First-principles data

* KLiTeCl6 in P312: r²SCAN+rVV10 shifted to the HSE06 gap refractive index extrapolated to infinite wavelength 1.96, high-frequency dielectric constant 3.84, 589 nm refractive index 2.06, birefringence in the long-wavelength limit 0.027, optical birefringence at 589 nm 0.035, Abbe number Vd 12
* monoclinic Tl2InPaCl8 in P2/m, monoclinic: r²SCAN+rVV10 shifted to the HSE06 gap refractive index extrapolated to infinite wavelength 1.95, high-frequency dielectric constant 3.79, 589 nm refractive index 2.06, birefringence in the long-wavelength limit 0.124, optical birefringence at 589 nm 0.214, direct absorption onset at α = 1 μm⁻¹ 2.36 eV
* C2H3CuO2 in P21/m: r²SCAN+rVV10 shifted to the HSE06 gap refractive index extrapolated to infinite wavelength 1.80, high-frequency dielectric constant 3.25, 589 nm refractive index 1.86, birefringence in the long-wavelength limit 0.159, optical birefringence at 589 nm 0.174, Abbe number Vd 19
* triclinic AuSe4S2Cl2 in P-1, triclinic: r²SCAN+rVV10 shifted to the HSE06 gap refractive index extrapolated to infinite wavelength 2.86, high-frequency dielectric constant 8.19, 589 nm refractive index 2.92, birefringence in the long-wavelength limit 0.970, optical birefringence at 589 nm 1.248, direct absorption onset at α = 1 μm⁻¹ 1.17 eV